DFT results

## SiGeS2 (C2)
SevenNet-l3i5 (machine-learned potential) results
remark: doubtful: it includes the strain energy of another functional's geometry
enthalpy of mixing ΔH_mix from the Imma end members SiS and GeS: 13.21 meV/atom